Computed values

According to r2SCAN+rVV10, a surface N atom (bonded to 4 Ta, and to Si of the adsorbate; 0.2 Å above the adsorbate-free surface's top heavy atom) beside intact adsorbed trisilylamine on bare cubic TaN(100), distorted (coverage 0.65 per nm²) (remark: the thin slab distorts; the surface is metastable, as it has a lower form; at best metastable, as a reacted form is lower; a bond of the surface opens) has a shortest N–Ta bond length of 2.21 Å, a N-Ta bond length (max) of 2.30 Å and a nitrogen–silicon bond distance to the adsorbate of 1.81 Å.